DFT results

Within r²SCAN + a wind-force scattering model, the jump of one host Pd atom into a neighboring Pd vacancy in Al3Pd2 in P-3m1 (d = 4.22 Å, Δ(x, y, z) = (1, 1, 0) in fractional coordinates) (remark: this method missed its lab check; its sign is often wrong in transition metals; the jump passes through an intermediate minimum) is found to have a wind effective valence times resistivity, K, with the current parallel to the atomic jump (negative sign for a wind force along the electron flow) of -281 μΩ cm.
Within PBE0-D3(BJ)//ωB97X-D3(BJ), the gas-phase EI fragmentation pathway ZrCl4(PH3) + e⁻ → ZrCl3(PH3) + Cl⁺ + 2e⁻ (remark: not checked against measurements) is found to have a thermochemical threshold at 0 K of 17.61 eV.
an As dangling bond (backed by two Ga and one Al) near the interface of Al2O3 on As-terminated GaAs(001) (1.0 Å into the GaAs from interface 2, the lower As-terminated (001) face of GaAs against Al2O3, total charge 0, reaction: As• + H2 → As-H + H) was studied in RPBE + transition-state theory with a kT/h prefactor (remark: one path at one site in one model; the released atom ends up bonded, not free; not checked against measurements), where its lg(k_f/s⁻¹), ZPE-corrected, at 125 °C equals 8.8 and its lg(k_f/s⁻¹), ZPE-corrected, at 400 °C equals 10.7.
[TaO(OH)4(H2O)]⁻ + H3PO4 = [Ta(HPO4)(OH)4(H2O)]⁻ + H2O (aqueous) (ligand, in any protonation state: phosphate) was studied in ωB97M-V/C-PCM//B3LYP-D4 with no outer waters (remark: not checked against measurements, and ωB97M-V/SMD's mean absolute error on binding constants is 8.1 log units), where its log10 equilibrium constant (25 °C) equals 14.0.
Within r2SCAN, an In atom (bonded to 6 O at 2.08 to 2.46 Å) in amorphous indium gallium zinc oxide with an atomic ratio of In:Ga:Zn = 10:1:1 (non-defective cell, melt-quench realization 3) (remark: such values missed their lab check, which had only other elements; a learned potential made the glass) is found to have a ¹¹⁵In NQCC (C_Q) of -289 MHz and a η_Q of 0.64.
Within HSE06, Sn on Si's site next to interstitial O in α-quartz SiO2 in P3221 (charge +1, spin 1/2, about C1 symmetry, nucleus: Sn with 5 O at 1.88 to 2.24 Å, part of the defect, 2.2 Å from the atom with the most spin) is found to have a spin-up minus spin-down electron count in the atom's Voronoi cell of -0.002 electrons, a l = 0 projected spin population in the atom's PAW sphere of -0.001 electrons, an atomic p spin population ρ_p (PAW sphere) of -0.003 electrons, a d-orbital spin population in the atom's PAW sphere of -0.001 electrons and a N_f↑ − N_f↓ in the atom's PAW sphere of 0.001 electrons.
The mean line of the regular S atoms inside the monolayer WS2 in a stack of a-HfO2/ML-WS2 was studied in PBEsol ΔSCF on HSE06+D3(BJ) geometries (remark: one small model of the interface), where its core-level S 2p3/2 binding energy (from the valence band maximum of monolayer WS2, calibrated to one measured line) equals 161.71 eV.
the Rh(111)/Si-terminated 3C-SiC(111) coincidence interface containing P (areal solute density 1/0.75 nm⁻², commensurate 4:3 surface cells, θ = 30°, ε(SiC) = 0.7%, 0.7%) was studied in PBEsol (remark: not checked against measurements; an idealized interface, with no sites tried inside the SiC), where its energy change on moving the solute from a substitutional site in bulk Rh to the most stable segregation site equals -0.42 eV.
Within optB88-vdW//rev-vdW-DF2, the reaction HI* + Cl* → HCl* + I* on W(110) (remark: the same calculation in rev-vdW-DF2 missed its lab check) is found to have a ΔE‡ from the separately adsorbed reactants of 0.21 eV.
Within transition-state theory on HSE06-D3(BJ)//r²SCAN+rVV10, Mo(CO)6 adsorbed on a full inhibitor layer of pivalic acid (bound by tBuCOOH + NH2* → C5H9O2* + NH3; 3.4 per nm²) on NH2/NH-terminated amorphous Si3N4 (4.3 NH2/nm², 4.3 NH/nm²) (at a gas pressure of 10 Pa, in a 1.16 nm² simulation cell) (remark: not checked against measurements; one patch of a glass that a learned potential made; the slab has a lower form; with estimated vibrations) is found to have a log₁₀ of the equilibrium fractional surface coverage of the undissociated molecule at 250 °C, reactions excluded of -9.6.
Within LDA, Mg-Ti co-doped wurtzite AlN with 8.33% Mg and 8.33% Ti on the cation sites ((0001) film, biaxial strain ε = +1%, one quasi-random cation arrangement in an Al40Mg4Ti4N48 cell) (remark: not checked against measurements) is found to have a low-frequency dielectric constant for E ⊥ c, clamped cell of 9.09 and an ε_∥(0) for E ∥ c at fixed strain of 11.95.
Within RPBE//rev-vdW-DF2, SiO(ads) on hex. MoSi2(10-11) (Si-term.) (remark: the same calculation in rev-vdW-DF2 missed its lab check on binding energies) is found to have a ΔG of adsorption at 200 °C and a pressure of 10 Pa, harmonic adsorbate model of -0.77 eV, a ΔG of adsorption at 300 °C and a pressure of 10 Pa, harmonic adsorbate model of -0.52 eV and a ΔG of adsorption at 400 °C and a pressure of 10 Pa, harmonic adsorbate model of -0.27 eV.